DFT results

Calculations on MgTi4Co5 intermetallic (R-3m, #166) (without spin polarization) with DFT (r2SCAN) yield a ρ_calc of 6.58 g/cm³, a cohesive energy of 4.61 eV/atom and a N(EF) of 1.281 per eV per atom.
Experimentally, Y2O3 (Ia-3) has a band gap of 5.6 eV (cubic). With hybrid DFT (HSE06), we obtain for cubic yttrium sesquioxide a theoretical band gap of 5.7 eV.
With r2SCAN+rVV10, we obtain for Ca3PBr3 (Pm-3m, #221) a net spin moment of 0.0 μB/atom.
With r2SCAN+DMFT at 600 K with a fixed double counting, paramagnetic, we obtain for Ti4Cr2Ge5 (titanium chromium germanide) (Ibam, #72) (double counting: fixed, bands: r2scan, kelvin: 600) a theoretical paramagnetic-phase band gap from dynamical mean-field theory of 0.0 eV, a mass renormalisation factor within DMFT of 1.27, a Sommerfeld constant per formula unit calculated within DMFT of 22.2 mJ/(mol K²), a max. long-lived local moment mz (DMFT, PM phase) of 0.36 μ_B and a maximum instantaneous local moment along a single axis (DMFT) of 1.96 μ_B.
Calculations on the (110) surface plane of RuSn intermetallic (P2_13, #198) with DFT (r2SCAN) yield a surface energy σ of 1.5 J/m^2.
Calculations on KFeAlH6 (potassium iron aluminum hydride) (Imma, #74) with DFT (r2SCAN) yield a theoretical band gap of 0.8 eV.
Calculations on β-ZnP2 (P21/c) with the RPA on a reaction (on r2SCAN's orbitals) yield an energy released by reactive uptake of O2 in the random-phase approximation of 6.35 eV per molecule.
With hybrid DFT (HSE06), we obtain for Ca3AlAs3 (calcium aluminum arsenide) (Pnma, #62) a theoretical lowest direct bandgap of 1.35 eV, a ρ_calc of 3.58 g/cm³ and an E_hull (compound itself excluded from the hull) of -28 meV/atom.
Calculations on CsNaPbO3 (cesium sodium lead oxide) (C2/c, #15) with r2SCAN+rVV10 yield an average volume per atom of 18 Å³ per atom.
With r2SCAN+rVV10, we obtain for yttrium(III) fluoride(100) (Pm-3m, #221) a surface energy σ of 0.7 J/m^2.
With DFT (r2SCAN), we obtain for TmCu3Ni4O12 (Im-3) a maximum phonon frequency ω_max at the Gamma point (no NAC) of 658 1/cm.
Calculations on SrAs2O6 (P-31m, #162) with diffusion Monte Carlo on cohesion (with LDA's fixed nodes) yield a diffusion Monte Carlo cohesive energy of 4.69 eV/atom.
With DFT (r2SCAN), we obtain for YCrTeO6 (P-31c) a ρ_calc of 5.49 g/cm³, an E_hull (compound itself excluded from the hull) of -15 meV/atom and a cohesive energy of 5.34 eV/atom.
With DFT (r2SCAN), we obtain for Zr3Ti2Si3 (zirconium titanium silicide) (P6_3/mcm, #193) a ρ_calc of 5.37 g/cm³, an E_hull (compound itself excluded from the hull) of -4 meV/atom, a cohesive energy of 5.95 eV/atom and a N(EF) of 0.40 per eV per atom.
Calculations on Ba2MnB6O12 (R-3, #148) with r2SCAN+U yield a formation enthalpy of -2.8 eV/atom.
Calculations on the (1-10) surface plane of Na2Mn3O7 (sodium manganese oxide) (P-1, #2) with r2SCAN+U yield a surface energy σ of 0.6 J/m^2.